[DFT-PBE] Ag2 Al3 Ni1 (#123), biaxially strained by -0.75% in the (001) plane: V/N = 15.1 Å³ per atom